Relaxed structures from a DFT study of a Ga vacancy near the interface of SiO2 on GaN(1-100)

They can include metastable forms and reference structures, such as a clean host or a free molecule. Learned potentials proposed many of the starting structures, and made any amorphous part.

A periodic cell (Ga79H4N80O70Si35, net moment 3 μB), relaxed in r2SCAN:
268
Lattice="12.7344 0 0 0 10.3688 0 -0.7418 0.9081 25.2844" pbc="T T T"
N 10.9 4.707 0.407
Ga 10.916 2.734 0.595
N 4.582 4.846 0.623
Ga 10.94 7.94 0.647
Ga 1.402 8.047 0.602
N 10.861 9.895 0.646
N 1.475 10.037 0.592
Ga 1.423 2.8 0.666
N 7.717 4.614 0.692
N 1.409 4.753 0.653
Ga 7.746 8.022 0.69
Ga 4.605 2.889 0.795
Ga 4.559 8.066 0.803
N 4.633 10.02 0.823
Ga 7.741 2.705 0.95
N 7.71 9.991 0.904
Ga 12.532 0.24 1.494
Ga 9.342 5.366 1.535
Ga 12.493 5.428 1.452
N 12.533 2.192 1.554
Ga 2.976 5.485 1.589
N 9.349 7.313 1.621
N 12.557 7.377 1.579
Ga 9.359 0.215 1.73
Ga 2.996 0.286 1.687
N 2.994 2.238 1.673
N 9.416 2.162 1.734
Ga 6.176 5.432 1.65
N 2.928 7.426 1.67
N 6.168 7.375 1.683
Ga 6.157 0.27 1.837
N 6.12 2.21 1.831
N 12.52 4.791 3.331
Ga 12.549 2.837 3.398
N 2.978 4.813 3.428
N 9.345 4.781 3.409
Ga 12.541 8.004 3.416
N 12.54 9.963 3.368
Ga 9.361 2.841 3.544
Ga 2.98 2.858 3.493
N 6.157 4.804 3.491
Ga 2.948 8.029 3.499
Ga 6.163 8.003 3.522
Ga 9.353 7.967 3.462
N 9.354 9.921 3.527
N 2.973 9.985 3.494
Ga 6.151 2.856 3.605
N 6.154 9.952 3.61
N 10.98 2.119 4.233
Ga 1.359 5.435 4.334
Ga 10.954 5.406 4.314
Ga 1.357 0.248 4.367
Ga 10.973 0.201 4.39
N 1.373 2.205 4.365
N 7.773 2.187 4.447
Ga 4.551 5.447 4.399
Ga 7.77 5.428 4.39
N 1.363 7.381 4.41
N 4.544 7.391 4.423
N 7.766 7.367 4.42
N 10.964 7.367 4.376
Ga 4.544 0.249 4.457
Ga 7.776 0.225 4.456
N 4.542 2.204 4.454
Ga 1.349 2.847 6.191
N 1.369 4.794 6.183
N 4.557 4.797 6.236
N 7.753 4.786 6.229
N 10.937 4.972 6.188
Ga 1.372 8.015 6.248
Ga 10.956 7.979 6.234
N 10.949 9.942 6.221
N 1.365 9.967 6.205
Ga 4.546 2.844 6.269
Ga 7.763 2.842 6.259
Ga 4.546 8.02 6.267
Ga 7.757 8.005 6.26
N 4.543 9.97 6.274
N 7.759 9.952 6.275
N 2.943 2.198 7.138
Ga 2.952 5.432 7.138
Ga 12.513 10.593 7.149
N -0.097 2.138 7.222
N 6.152 2.196 7.163
Ga -0.2 5.409 7.156
Ga 6.158 5.427 7.154
Ga 9.339 5.397 7.167
N -0.191 7.374 7.21
N 2.953 7.384 7.201
N 6.145 7.376 7.169
N 9.359 7.364 7.163
Ga 2.939 10.612 7.158
Ga 6.152 10.607 7.162
Ga 9.375 10.59 7.155
N 9.199 2.126 7.288
Ga -0.256 2.845 8.986
Ga 2.946 2.833 8.963
Ga 6.162 2.836 8.994
N -0.226 4.793 8.998
N 2.948 4.792 8.97
N 6.165 4.79 8.993
N 9.347 4.784 9.01
Ga 6.139 8.016 9.009
Ga 9.367 8.008 8.994
N -0.214 9.956 8.992
N 2.947 9.97 8.989
N 6.142 9.965 8.985
N 9.352 9.959 8.995
Ga 9.345 2.842 9.051
Ga -0.183 8.011 9.062
Ga 2.951 8.024 9.058
N 1.357 2.177 9.863
N 4.555 2.184 9.862
Ga 4.552 5.438 9.877
Ga 7.759 5.404 9.944
Ga 1.367 5.452 9.914
N 7.758 7.355 9.865
Ga 1.368 10.581 9.934
Ga 4.544 10.592 9.906
Ga 7.737 10.622 9.876
Ga 10.941 10.603 9.914
N 7.728 2.209 9.971
N 10.926 2.196 9.96
Ga 10.925 5.414 9.958
N 4.545 7.388 9.981
N 10.95 7.363 9.957
N 1.398 7.396 10.084
Ga 1.367 2.867 11.641
Ga 7.768 8.032 11.65
Ga 4.543 2.842 11.663
N 1.354 4.83 11.723
N 4.554 4.8 11.681
N 4.524 9.956 11.727
N 7.716 9.976 11.677
N 10.942 9.951 11.732
Ga 7.704 2.832 11.829
Ga 10.934 2.846 11.794
N 7.78 4.774 11.805
N 10.901 4.793 11.81
Ga 4.568 8.021 11.848
Ga 10.952 8.003 11.779
N 1.378 9.931 11.76
Ga 1.406 8.011 12.019
N 2.942 2.223 12.522
N -0.169 2.143 12.621
N 6.244 7.331 12.615
Ga 9.319 10.581 12.6
N 6.078 2.136 12.725
N 9.329 2.145 12.657
Ga 2.977 5.41 12.659
Ga 6.138 5.376 12.659
N 9.316 7.419 12.656
Ga -0.208 10.543 12.699
Ga 6.127 10.542 12.667
Ga 2.953 10.611 12.72
Ga -0.22 5.367 12.759
Ga 9.337 5.438 12.816
N -0.248 7.32 12.914
N 3.095 7.365 13.114
H 9.358 2.415 13.643
Si 2.887 2.859 14.167
O 2.878 4.446 14.161
O 5.982 4.405 14.189
O 6.088 9.536 14.193
O 9.157 9.773 14.198
H 2.878 10.276 14.196
Si 0.03 2.757 14.252
Si 5.748 2.832 14.331
O -0.194 4.34 14.263
Si 6.367 7.963 14.261
Si 9.213 8.177 14.264
O -0.23 9.614 14.277
Si 12.147 8.073 14.521
O 9.466 5.028 14.591
O 1.502 2.294 14.789
O 4.264 2.348 14.827
Si 3.627 7.476 14.895
O 7.824 7.596 14.897
O 10.601 7.75 14.95
O 5.206 7.074 14.954
O 11.64 1.923 15.06
O 6.67 2.141 15.428
O 3.68 8.915 15.688
O 0.165 7.378 15.762
O 2.848 6.444 15.859
Si 9.357 4.712 16.164
O 7.898 4.13 16.51
Si 11.367 2.298 16.606
O 10.384 3.547 16.616
Si 7.271 2.693 16.817
O 8.255 1.473 17.134
O 9.603 5.886 17.246
O 0.041 2.723 17.261
Si 3.897 9.169 17.293
O 10.783 1.039 17.429
Si 0.096 7.594 17.381
Si 2.784 6.419 17.492
O 0.4 9.174 17.569
O 2.798 10.304 17.663
O 1.242 6.595 17.949
O 3.63 7.715 17.977
O 5.292 9.634 18.002
O 6.295 2.94 18.063
Si 9.359 1.078 18.202
O 3.418 5.101 18.174
O 11.477 7.301 18.191
Si 1.435 9.996 18.484
Si 10.116 6.543 18.625
Si 0.427 2.513 18.815
O 9.03 10.023 18.809
O 0.81 0.973 19.075
O 1.633 3.479 19.139
O 8.937 7.511 19.151
O 9.392 2.238 19.334
Si 3.105 4.017 19.349
O 4.141 2.789 19.363
Si 5.729 2.555 19.516
Si 5.629 9.847 19.603
O 11.931 2.943 19.747
O 1.82 9.007 19.678
O 6.043 1.018 19.854
O 10.437 5.596 19.926
Si 8.553 8.902 19.852
O 6.938 8.981 20.054
Si 10.584 2.393 20.425
O 4.307 9.549 20.515
O 6.368 3.435 20.726
O 3.161 4.649 20.826
Si 2.909 8.763 20.824
O 3.289 7.213 20.876
O 10.892 0.908 20.952
O 8.165 5.331 21.153
O 5.486 5.851 21.221
O 9.421 9.098 21.225
Si 9.766 5.08 21.319
O 10.085 3.496 21.488
Si 6.685 4.798 21.533
Si 3.885 5.89 21.52
O 12.061 8.982 21.774
Si 10.717 9.91 21.795
O 2.07 9.13 22.146
O 10.356 5.77 22.698
Si 0.589 9.283 22.787
O 3.484 5.814 23.1
O 0.332 10.873 23.105
O 6.688 4.676 23.158
O 10.546 10.43 23.311
O 2.648 0.893 23.837
O 8.226 11.048 23.822
O 8.273 6.597 23.933
O 5.447 11.086 23.886
Si 9.88 6.468 24.092
O 5.638 6.827 24.125
Si 6.9 5.85 24.243
O 0.551 8.425 24.153
Si 9.759 1.041 24.286
Si 1.112 1.289 24.25
O 0.807 2.855 24.349
O 10.103 2.606 24.364
Si 4.045 6.637 24.361
O 10.436 7.932 24.361
Si 6.879 1.179 24.547
Si 4.046 1.31 24.497
O 4.093 2.906 24.537
O 3.486 8.118 24.516
H 7.053 8.734 24.467
O 6.983 2.753 24.668
H 0.703 6.005 24.973

A periodic cell (Ga79H4N80O70Si35, net moment 1 μB), relaxed in r2SCAN:
268
Lattice="12.7344 0 0 0 10.3688 0 -0.7418 0.9081 25.2844" pbc="T T T"
N 10.93 4.706 0.451
Ga 10.949 2.739 0.65
N 4.611 4.849 0.649
Ga 1.425 8.049 0.61
N 1.501 10.041 0.605
Ga 1.451 2.802 0.698
N 1.419 4.754 0.697
Ga 10.961 7.936 0.67
Ga 7.781 8.018 0.713
N 10.889 9.892 0.668
Ga 4.657 2.895 0.819
N 7.769 4.607 0.76
Ga 4.591 8.068 0.806
N 4.67 10.024 0.831
N 7.754 9.991 0.938
Ga 7.819 2.706 1.069
Ga 12.559 0.238 1.511
Ga 12.504 5.431 1.506
N 12.56 2.19 1.607
Ga 9.397 5.359 1.616
Ga 3.003 5.49 1.601
N 12.582 7.38 1.599
Ga 3.03 0.286 1.692
N 3.037 2.237 1.673
Ga 6.209 5.435 1.678
N 9.378 7.307 1.659
N 2.955 7.43 1.669
N 6.195 7.377 1.696
Ga 9.4 0.219 1.771
Ga 6.19 0.269 1.858
N 6.16 2.207 1.868
N 9.51 2.168 1.875
Ga 12.599 2.84 3.429
N 2.999 4.815 3.436
N 12.511 4.789 3.396
Ga 12.557 8.011 3.432
N 12.552 9.974 3.386
Ga 3.033 2.861 3.486
N 6.187 4.802 3.516
N 9.427 4.769 3.525
Ga 2.971 8.028 3.499
Ga 6.185 8.002 3.536
Ga 9.373 7.976 3.492
N 2.998 9.982 3.494
Ga 6.199 2.853 3.645
N 6.176 9.949 3.625
N 9.389 9.941 3.565
Ga 9.471 2.827 3.703
N 1.432 2.203 4.345
Ga 1.379 5.437 4.336
Ga 1.388 0.249 4.362
Ga 11.005 0.175 4.449
Ga 4.572 5.447 4.41
Ga 7.798 5.42 4.426
N 1.383 7.382 4.404
N 4.561 7.389 4.425
N 7.784 7.362 4.43
N 10.984 7.394 4.401
Ga 4.565 0.248 4.466
Ga 7.792 0.226 4.488
N 4.573 2.202 4.462
N 7.82 2.183 4.488
Ga 10.997 5.447 4.5
N 11.165 2.158 4.663
N 11.419 2.784 5.956
Ga 1.378 2.855 6.153
N 1.308 4.795 6.178
N 4.538 4.797 6.241
Ga 1.363 8.013 6.241
N 1.354 9.968 6.196
Ga 4.532 2.843 6.277
Ga 7.777 2.812 6.329
N 7.781 4.779 6.251
Ga 4.54 8.015 6.269
Ga 7.744 8.002 6.271
Ga 10.926 8.005 6.253
N 7.732 9.935 6.288
N 10.894 9.925 6.251
N 4.528 9.964 6.276
N 12.385 2.163 6.852
Ga 12.361 5.437 7.024
N 2.904 2.192 7.126
Ga 2.914 5.436 7.128
Ga 9.396 5.409 7.143
Ga 12.477 10.557 7.099
Ga 9.319 0.27 7.187
N 6.106 2.196 7.168
Ga 6.159 5.418 7.162
N -0.211 7.391 7.186
N 2.938 7.383 7.191
N 6.132 7.365 7.171
N 9.347 7.359 7.166
Ga 2.927 10.604 7.153
Ga 6.136 10.612 7.168
N 9.208 2.131 7.282
Ga 12.38 2.835 8.836
Ga 2.911 2.835 8.946
N 12.435 4.78 8.877
N -0.246 9.977 8.949
Ga 6.13 2.824 8.998
Ga 9.276 2.812 9.003
N 2.914 4.79 8.95
N 6.136 4.781 8.994
N 9.324 4.775 8.982
Ga -0.214 8.017 9.034
Ga 2.925 8.021 9.048
Ga 6.116 8.012 9.008
Ga 9.338 8.004 8.996
N 9.314 9.94 9.009
N 2.919 9.967 8.979
N 6.112 9.96 8.987
N 1.263 2.184 9.748
Ga 1.304 5.443 9.837
N 4.507 2.179 9.853
N 10.893 2.189 9.901
Ga 4.521 5.434 9.863
Ga 7.735 5.394 9.932
Ga 10.891 5.403 9.923
N 7.731 7.344 9.863
N 10.933 7.355 9.939
Ga 1.33 10.584 9.898
Ga 4.515 10.589 9.901
Ga 7.706 10.626 9.88
Ga 10.902 10.601 9.891
N 7.678 2.208 9.997
N 1.359 7.389 10.05
N 4.514 7.384 9.973
Ga 1.3 2.86 11.559
Ga 7.739 8.028 11.643
Ga 4.507 2.837 11.652
Ga 10.898 2.841 11.735
N 1.299 4.823 11.65
N 4.521 4.795 11.665
N 1.341 9.929 11.723
N 10.913 9.945 11.709
N 4.492 9.953 11.721
N 7.681 9.97 11.679
Ga 7.665 2.829 11.835
N 7.75 4.772 11.802
N 10.868 4.788 11.772
Ga 4.538 8.019 11.838
Ga 10.925 7.998 11.759
Ga 1.371 8.007 11.989
N 2.876 2.222 12.464
N -0.214 2.138 12.577
N 9.307 2.142 12.632
Ga 2.926 5.407 12.606
Ga 6.103 5.372 12.65
N 6.213 7.328 12.605
N 9.292 7.416 12.643
Ga 9.29 10.576 12.584
N 6.036 2.133 12.735
Ga -0.255 5.364 12.716
Ga -0.242 10.538 12.672
Ga 6.093 10.541 12.666
Ga 2.911 10.61 12.692
Ga 9.313 5.435 12.801
N -0.275 7.315 12.893
N 3.059 7.358 13.091
H 9.371 2.413 13.616
Si 2.818 2.859 14.112
O 2.795 4.446 14.106
Si -0.019 2.756 14.207
O -0.232 4.339 14.219
O 5.935 4.404 14.183
O 6.057 9.532 14.192
O 9.139 9.771 14.186
H 2.828 10.28 14.17
Si 5.689 2.834 14.335
Si 6.34 7.96 14.251
Si 9.192 8.175 14.25
O -0.25 9.61 14.252
Si 12.126 8.07 14.502
O 9.483 5.048 14.581
O 1.446 2.282 14.745
O 4.19 2.355 14.783
O 5.178 7.07 14.941
Si 3.597 7.464 14.877
O 7.801 7.594 14.882
O 10.581 7.752 14.938
O 11.594 1.937 15.035
O 6.566 2.15 15.476
O 0.149 7.38 15.745
O 3.642 8.903 15.674
O 2.832 6.422 15.842
Si 9.359 4.722 16.152
O 7.896 4.124 16.448
Si 11.358 2.305 16.59
O 10.4 3.575 16.623
Si 7.244 2.716 16.822
O 8.225 1.492 17.136
O 0.046 2.692 17.243
O 9.564 5.884 17.259
Si 3.882 9.155 17.278
O 10.757 1.051 17.408
Si 0.084 7.579 17.366
Si 2.772 6.403 17.474
O 0.394 9.155 17.574
O 2.789 10.29 17.664
O 1.228 6.575 17.929
O 3.616 7.7 17.96
O 5.282 9.617 17.983
O 6.326 3.018 18.102
Si 9.341 1.094 18.194
O 3.409 5.09 18.164
O 11.466 7.281 18.177
Si 1.429 9.975 18.489
Si 10.103 6.542 18.63
Si 0.431 2.492 18.799
O 9.022 10.038 18.807
O 0.796 0.951 19.078
O 1.65 3.441 19.129
O 8.941 7.524 19.164
O 9.392 2.248 19.334
O 4.167 2.818 19.403
Si 3.104 4.022 19.354
Si 5.754 2.575 19.536
Si 5.63 9.854 19.579
O 11.935 2.945 19.724
O 1.826 8.985 19.681
O 6.06 1.024 19.807
O 10.429 5.605 19.94
Si 8.553 8.918 19.855
O 6.935 8.99 20.048
Si 10.592 2.4 20.416
O 4.307 9.583 20.499
O 6.4 3.403 20.779
O 3.129 4.686 20.821
Si 2.925 8.777 20.829
O 3.344 7.24 20.915
O 10.904 0.92 20.953
O 8.176 5.325 21.199
O 5.497 5.812 21.248
O 9.425 9.121 21.229
Si 9.78 5.082 21.341
O 10.109 3.498 21.493
Si 3.896 5.889 21.538
Si 6.703 4.774 21.579
O 12.073 9.001 21.784
Si 10.725 9.926 21.8
O 2.083 9.155 22.148
O 10.379 5.763 22.725
Si 0.604 9.3 22.793
O 3.512 5.805 23.122
O 0.359 10.89 23.118
O 6.706 4.648 23.205
O 10.569 10.447 23.321
O 8.258 11.069 23.842
O 2.681 0.926 23.854
O 5.501 11.133 23.913
O 8.3 6.569 23.971
Si 9.906 6.458 24.123
O 5.679 6.798 24.178
O 0.57 8.438 24.158
Si 9.791 1.051 24.31
Si 1.138 1.303 24.266
Si 6.936 5.814 24.298
O 10.138 2.615 24.417
O 0.815 2.865 24.377
Si 4.081 6.627 24.382
O 10.453 7.927 24.385
Si 4.085 1.332 24.513
O 3.53 8.115 24.518
H 7.099 8.735 24.488
Si 6.929 1.209 24.592
O 4.146 2.927 24.555
O 7.092 2.774 24.773
H 0.692 6.005 25.016

A periodic cell (Ga79H4N80O70Si35, charge +1, net moment 4 μB), relaxed in r2SCAN:
268
Lattice="12.7344 0 0 0 10.3688 0 -0.7418 0.9081 25.2844" pbc="T T T"
N 10.901 4.706 0.402
Ga 10.922 2.737 0.576
Ga 1.432 2.803 0.644
N 1.413 4.755 0.644
N 4.583 4.847 0.621
Ga 10.943 7.942 0.633
Ga 1.408 8.048 0.59
N 10.865 9.896 0.641
N 1.481 10.037 0.584
N 7.718 4.615 0.69
Ga 7.746 8.023 0.68
Ga 4.607 2.892 0.786
Ga 4.561 8.068 0.794
N 4.636 10.021 0.817
Ga 7.738 2.71 0.943
N 7.713 9.992 0.9
Ga 12.495 5.433 1.43
Ga 12.539 0.239 1.473
N 12.541 2.193 1.537
Ga 9.342 5.371 1.515
Ga 6.176 5.435 1.641
Ga 2.979 5.489 1.58
N 9.351 7.316 1.615
N 12.559 7.379 1.573
Ga 9.362 0.211 1.716
Ga 2.999 0.287 1.676
N 2.995 2.239 1.667
N 9.425 2.16 1.732
N 2.93 7.428 1.668
N 6.17 7.378 1.68
Ga 6.159 0.27 1.829
N 6.122 2.21 1.828
N 12.521 4.796 3.324
Ga 12.565 2.845 3.362
N 2.977 4.815 3.425
N 9.342 4.791 3.405
Ga 9.345 7.97 3.449
Ga 12.551 8.007 3.402
N 12.545 9.965 3.359
Ga 2.983 2.861 3.481
Ga 9.338 2.858 3.526
N 6.156 4.808 3.488
Ga 2.951 8.033 3.492
Ga 6.16 8.008 3.514
N 9.352 9.923 3.521
N 2.974 9.99 3.49
Ga 6.144 2.861 3.596
N 6.155 9.956 3.607
N 10.975 2.111 4.173
Ga 1.363 5.442 4.325
Ga 10.955 5.431 4.277
Ga 1.361 0.248 4.36
Ga 7.774 0.227 4.45
Ga 10.975 0.182 4.365
N 1.367 2.21 4.363
N 7.772 2.193 4.448
Ga 7.764 5.439 4.383
Ga 4.55 5.452 4.394
N 1.364 7.385 4.407
N 4.545 7.395 4.422
N 7.765 7.374 4.418
N 10.965 7.384 4.375
Ga 4.544 0.251 4.453
N 4.539 2.207 4.454
Ga 1.384 2.861 6.18
Ga 7.727 2.857 6.25
N 1.367 4.802 6.182
N 4.557 4.8 6.234
N 7.753 4.796 6.228
N 10.935 5.047 6.184
Ga 1.383 8.018 6.242
Ga 10.958 7.993 6.232
N 1.371 9.97 6.202
N 10.951 9.972 6.217
Ga 4.546 2.849 6.266
Ga 4.546 8.023 6.265
Ga 7.747 8.01 6.255
N 4.544 9.973 6.271
N 7.755 9.958 6.272
N 2.947 2.199 7.144
Ga 2.958 5.439 7.142
N 6.148 2.198 7.17
Ga -0.177 5.439 7.17
Ga 6.151 5.434 7.16
Ga 9.315 5.428 7.183
N -0.19 7.395 7.21
N 2.955 7.388 7.203
N 6.145 7.381 7.171
N 9.36 7.385 7.164
Ga -0.205 10.561 7.161
Ga 2.946 10.61 7.163
Ga 6.147 10.606 7.166
Ga 9.364 10.561 7.162
N -0.035 2.122 7.262
N 9.138 2.112 7.324
Ga 2.952 2.838 8.972
Ga 6.154 2.841 9.005
Ga -0.251 2.861 9.028
N -0.229 4.802 8.998
N 2.947 4.795 8.971
N 6.164 4.794 8.995
N 9.347 4.792 9.011
Ga 6.137 8.018 9.015
Ga 9.366 8.013 9.009
N -0.213 9.959 9
N 2.947 9.973 8.991
N 6.141 9.969 8.987
N 9.351 9.964 9.001
Ga 9.333 2.857 9.094
Ga -0.18 8.014 9.078
Ga 2.952 8.027 9.064
N 1.359 2.178 9.866
N 4.553 2.185 9.868
Ga 4.55 5.442 9.886
Ga 1.373 5.458 9.925
N 7.758 7.359 9.869
Ga 1.373 10.577 9.948
Ga 4.543 10.592 9.917
Ga 7.73 10.621 9.889
Ga 10.94 10.604 9.927
N 7.722 2.211 9.978
N 10.923 2.201 9.964
Ga 7.751 5.41 9.957
Ga 10.924 5.424 9.971
N 4.544 7.391 9.984
N 10.95 7.37 9.963
N 1.399 7.399 10.087
Ga 4.542 2.844 11.674
Ga 1.368 2.87 11.655
N 1.352 4.83 11.726
N 4.553 4.801 11.684
Ga 7.766 8.033 11.661
N 4.524 9.956 11.732
N 7.716 9.978 11.684
N 10.941 9.954 11.738
Ga 7.699 2.835 11.849
Ga 10.933 2.85 11.815
N 7.777 4.775 11.808
N 10.9 4.795 11.812
Ga 10.953 8.005 11.794
N 1.377 9.931 11.767
Ga 4.566 8.022 11.858
Ga 1.408 8.012 12.037
N 2.942 2.221 12.525
N -0.17 2.144 12.623
N 6.242 7.332 12.617
Ga 9.317 10.581 12.613
N 6.075 2.135 12.729
N 9.327 2.147 12.665
Ga 2.976 5.412 12.668
Ga 6.135 5.378 12.669
N 9.315 7.42 12.66
Ga -0.208 10.544 12.712
Ga 6.125 10.542 12.679
Ga 2.954 10.61 12.731
Ga -0.22 5.369 12.769
Ga 9.334 5.441 12.827
N -0.249 7.32 12.919
N 3.091 7.365 13.116
H 9.355 2.417 13.652
Si 2.884 2.857 14.175
O 2.872 4.444 14.163
O 5.979 4.403 14.192
O 6.087 9.533 14.199
O 9.154 9.771 14.206
H 2.879 10.27 14.206
Si 0.027 2.755 14.262
Si 5.747 2.831 14.342
O -0.196 4.337 14.265
Si 6.364 7.96 14.27
Si 9.211 8.176 14.274
O -0.23 9.611 14.282
Si 12.147 8.071 14.533
O 9.466 5.017 14.591
O 1.499 2.288 14.79
O 4.262 2.345 14.829
Si 3.625 7.474 14.908
O 7.822 7.59 14.9
O 5.202 7.066 14.952
O 10.6 7.747 14.953
O 11.634 1.916 15.057
O 6.671 2.135 15.43
O 3.683 8.914 15.691
O 0.166 7.371 15.767
O 2.845 6.439 15.864
Si 9.357 4.702 16.169
O 7.896 4.122 16.508
Si 11.364 2.285 16.608
O 10.383 3.536 16.614
Si 7.275 2.683 16.823
O 8.259 1.462 17.128
O 9.607 5.88 17.243
O 0.042 2.711 17.255
Si 3.897 9.168 17.3
O 10.783 1.024 17.428
Si 0.097 7.588 17.389
Si 2.784 6.414 17.5
O 0.402 9.169 17.567
O 2.797 10.301 17.666
O 1.242 6.588 17.955
O 3.629 7.712 17.978
O 5.293 9.631 18.005
O 6.302 2.928 18.069
Si 9.358 1.063 18.201
O 3.422 5.096 18.178
O 11.475 7.298 18.194
Si 1.433 9.993 18.486
Si 10.116 6.536 18.625
Si 0.427 2.507 18.811
O 9.027 10.009 18.807
O 0.807 0.969 19.077
O 1.633 3.474 19.133
O 8.934 7.498 19.154
O 9.39 2.225 19.332
Si 3.106 4.007 19.347
O 4.141 2.778 19.359
Si 5.728 2.544 19.519
Si 5.63 9.838 19.608
O 11.928 2.939 19.739
O 1.817 9.003 19.679
O 6.043 1.009 19.863
O 10.436 5.584 19.922
Si 8.551 8.89 19.851
O 6.937 8.97 20.059
Si 10.585 2.384 20.419
O 4.308 9.536 20.518
O 6.362 3.426 20.732
O 3.165 4.632 20.828
Si 2.909 8.752 20.82
O 3.281 7.2 20.87
O 10.898 0.901 20.951
O 8.164 5.323 21.157
O 5.486 5.848 21.223
O 9.421 9.09 21.224
Si 9.764 5.067 21.311
O 10.084 3.485 21.486
Si 6.683 4.792 21.529
Si 3.883 5.88 21.514
O 12.062 8.971 21.771
Si 10.72 9.9 21.786
O 2.074 9.117 22.148
O 10.354 5.76 22.694
Si 0.591 9.271 22.778
O 3.486 5.809 23.098
O 0.336 10.862 23.099
O 6.685 4.675 23.159
O 10.552 10.419 23.308
O 2.655 0.894 23.829
O 8.232 11.043 23.818
O 8.273 6.603 23.938
O 5.454 11.09 23.882
Si 9.881 6.467 24.078
O 5.638 6.834 24.132
Si 1.117 1.286 24.235
Si 6.899 5.853 24.234
O 0.549 8.416 24.15
Si 9.766 1.037 24.273
O 0.812 2.851 24.336
O 10.109 2.603 24.357
Si 4.045 6.637 24.352
O 10.445 7.926 24.358
Si 6.886 1.178 24.538
Si 4.052 1.312 24.487
O 4.105 2.907 24.534
O 3.481 8.116 24.514
H 7.057 8.737 24.458
O 7.007 2.752 24.669
H 0.709 6.011 24.964
